We ran r²SCAN+D3(BJ) on cubic Ca2AuP (Fm-3m, #225) and found that its volume is 22.2 Å³ per atom.